Within r²SCAN, C substituting for Sn in SnGe2Si5 in Amm2 (1 in 4) is found to have a lattice constant a of 3.905 Å, a lattice constant b of 7.839 Å, a lattice constant c of 11.03 Å, a mean distance from the doped site to its 4 nearest neighbours of 2.028 Å and a change in volume per atom of -5.740 %.

Sn2Se3 in R-3m was studied in r2SCAN+D3(BJ), where its lattice constant a equals 3.988 Å, its lattice constant c equals 28.30 Å, its density equals 6.063 g/cm³, its mean distance to the nearest neighbour equals 2.775 Å and its mean spacing of the layers equals 9.431 Å.

Mn substituting for Si in chalcopyrite CdSiAs2 in I-42d (6.25% Mn) was studied in r²SCAN, where its lattice constant a equals 5.918 Å, its lattice constant c equals 10.97 Å, its mean distance from the doped site to its 4 nearest neighbours equals 2.421 Å and its change in volume per atom equals 0.310 %.

A two-dimensional crystal of NbO2I was studied in HSE06, where its lattice constant a equals 3.747 Å, its lattice constant b equals 3.934 Å and its height between the outermost atoms equals 7.297 Å.

Within PBEsol, the Co_Ru defect in LaYRu4 in F-43m, No. 216 (substituted fraction x = 1/16) is found to have a lattice constant a of 7.511 Å, a mean distance from the doped site to its 6 nearest neighbours of 2.607 Å and a change in volume per atom of -0.892 %.

Within r²SCAN, RhPt2Al4 in C2/m, No. 12 is found to have a lattice constant a of 7.305 Å, a lattice constant b of 4.217 Å, a lattice constant c of 7.273 Å, a density of 9.453 g/cm³, a mean distance to the nearest neighbour of 2.538 Å and a mean distance from Rh to its 14 nearest neighbours of 2.768 Å.

Within r²SCAN, Sr2RhPtN in P4/mmm, No. 123 is found to have a lattice constant a of 5.343 Å and a lattice constant c of 3.732 Å.

The Cd_Ag defect (next to 8 Ag and 4 Ga) in Ag6GaSn in P4/mmm, No. 123 (substituted fraction x = 1/24) was studied in r²SCAN, where its lattice constant a equals 4.187 Å, its lattice constant c equals 8.215 Å, its mean distance from the doped site to its 12 nearest neighbours equals 2.931 Å and its change in volume per atom equals 0.638 %.

The Cu_Pd defect (next to 3 Co and 9 Pd) in Co2PdNi in P3m1, No. 156 (12.5% Cu substitution) was studied in r²SCAN, where its lattice constant a equals 2.563 Å, its lattice constant c equals 16.56 Å, its mean distance from the doped site to its 12 nearest neighbours equals 2.636 Å and its change in volume per atom equals -1.296 %.

Within r²SCAN, the Al_Ga defect (site 4 of 5) in In3Ga5P7As in Pmm2, No. 25 (substituted fraction x = 1/10) is found to have a lattice constant a of 3.981 Å, a lattice constant b of 3.988 Å, a lattice constant c of 22.71 Å, a mean distance from the doped site to its 4 nearest neighbours of 2.415 Å and a change in volume per atom of 0.050 %.

Within PBEsol, Gd substituting for Ba in cubic BaSnO3 in Pm-3m (25% Gd) is found to have a lattice constant a of 4.138 Å and a change in volume per atom of 1.204 %.

Within HSE06+D3, Ge2PtS2Te2 in C2/m, No. 12 is found to have a lattice constant a of 11.34 Å, a lattice constant b of 3.694 Å, a lattice constant c of 8.957 Å, a density of 6.551 g/cm³, a mean distance to the nearest neighbour of 2.432 Å and a β of the conventional cell of 117.0 °.

Within r²SCAN, Ca2Pt3PdZn4 in C222, No. 21 is found to have a lattice constant a of 5.885 Å, a lattice constant b of 5.887 Å and a lattice constant c of 10.62 Å.

TiRh4Al5 in P4/mmm was studied in r²SCAN, where its lattice constant a equals 2.957 Å, its lattice constant c equals 15.78 Å, its density equals 7.153 g/cm³, its mean distance to the nearest neighbour equals 2.593 Å and its shortest distance between two atoms equals 2.561 Å.

Within r²SCAN, the Zr_Sc defect (12-fold site) in Y2Sc2O in P4/mmm, No. 123 (substituted fraction x = 1/12) is found to have a lattice constant a of 5.072 Å, a lattice constant c of 4.237 Å, a mean distance from the doped site to its 12 nearest neighbours of 3.378 Å and a change in volume per atom of -0.508 %.

Co3Al2B2 in Cmmm, No. 65 was studied in PBEsol, where its lattice constant a equals 2.906 Å, its lattice constant b equals 16.80 Å, its lattice constant c equals 2.740 Å, its density equals 6.267 g/cm³, its mean distance to the nearest neighbour equals 2.106 Å and its shortest distance between two atoms equals 1.754 Å.

Within r²SCAN, Sc8GeAs5 in I-4, No. 82 is found to have a lattice constant a of 8.179 Å and a lattice constant c of 8.160 Å.

Within HSE06, B substituting for Ge (site 2 of 2) in SnGe3O8 in C2 (1 in 6) is found to have a lattice constant a of 6.998 Å, a lattice constant b of 7.280 Å, a lattice constant c of 7.313 Å, a mean distance from the doped site to its 4 nearest neighbours of 1.458 Å and a change in volume per atom of -6.478 %.

BaLaTe2 in R3m, No. 160 was studied in r²SCAN, where its lattice constant a equals 4.631 Å and its lattice constant c equals 24.97 Å.

Within r2SCAN+D3(BJ), BiSb5Se2Te7 in P3m1, No. 156 is found to have a lattice constant a of 4.243 Å and a lattice constant c of 30.61 Å.

Within r²SCAN, the Pb_In defect (next to 4 As) in In5NAs4 in I-4, No. 82 (substituted fraction x = 1/20) is found to have a lattice constant a of 9.301 Å, a lattice constant c of 5.904 Å, a mean distance from the doped site to its 4 nearest neighbours of 2.742 Å and a change in volume per atom of 0.945 %.

Within r²SCAN, the Re_Mn defect in Heusler Co2MnGa (12.5% Re substitution) is found to have a lattice constant a of 5.703 Å, a mean distance from the doped site to its 8 nearest neighbours of 2.444 Å and a change in volume per atom of 1.397 %.

Within PBEsol, the Eu_Gd defect (site 2 of 3) in B-Gd2O3 (substituted fraction x = 1/12) is found to have a lattice constant a of 13.97 Å, a lattice constant b of 3.547 Å, a lattice constant c of 8.698 Å, a mean distance from the doped site to its 7 nearest neighbours of 2.396 Å and a change in volume per atom of 0.156 %.

The Ru_Fe defect (site 5 of 5) in Fe5Co7 in P3m1, No. 156 (20% Ru substitution) was studied in PBEsol (remark: doubtful), where its lattice constant a equals 2.488 Å, its lattice constant c equals 23.96 Å, its mean distance from the doped site to its 12 nearest neighbours equals 2.509 Å and its change in volume per atom equals 4.127 %.

Within r²SCAN, Cu2HgSnS3Se in Cm, No. 8 is found to have a lattice constant a of 7.996 Å, a lattice constant b of 8.003 Å and a lattice constant c of 6.807 Å.

The Sn_Al defect (site 1 of 3) in Co4CuAl5 in P4/mmm, No. 123 (20% Sn substitution) was studied in r²SCAN, where its lattice constant a equals 2.847 Å, its lattice constant c equals 15.17 Å, its mean distance from the doped site to its 8 nearest neighbours equals 2.666 Å and its change in volume per atom equals 6.290 %.

InGaAl4P6 in P3m1, No. 156 was studied in r²SCAN, where its lattice constant a equals 3.920 Å and its lattice constant c equals 19.23 Å.

Within r²SCAN, the Sn_As defect (site 3 of 6) in In2GaAs3 in Pm, No. 6 (substituted fraction x = 1/12) is found to have a lattice constant a of 7.400 Å, a lattice constant b of 4.187 Å, a lattice constant c of 10.45 Å, a mean distance from the doped site to its 4 nearest neighbours of 2.708 Å and a change in volume per atom of 1.887 %.

The Mn_Cr defect (6-fold site) in Cr3AgO8 in P-1, No. 2 (substituted fraction x = 1/9) was studied in HSE06, where its lattice constant a equals 5.119 Å, its lattice constant b equals 5.045 Å, its lattice constant c equals 7.222 Å, its mean distance from the doped site to its 6 nearest neighbours equals 1.998 Å and its change in volume per atom equals 0.430 %.

The Y_Gd defect in Ca2GdO3 in C2/m, No. 12 (substituted fraction x = 1/4) was studied in PBEsol, where its lattice constant a equals 5.829 Å, its lattice constant b equals 3.364 Å, its lattice constant c equals 8.347 Å, its mean distance from the doped site to its 6 nearest neighbours equals 2.372 Å and its change in volume per atom equals -0.452 %.

LaRhP in P6_3/mmc, No. 194 was studied in r²SCAN, where its lattice constant a equals 4.114 Å, its lattice constant c equals 8.446 Å, its density equals 7.319 g/cm³, its mean distance to the nearest neighbour equals 2.643 Å and its shortest distance between two atoms equals 2.375 Å.

SnSSe in Pmc2_1, No. 26 was studied in r2SCAN+D3(BJ), where its lattice constant a equals 3.745 Å, its lattice constant b equals 6.470 Å, its density equals 5.152 g/cm³, its mean distance to the nearest neighbour equals 2.621 Å and its mean distance from Se to its 3 nearest neighbours equals 2.690 Å.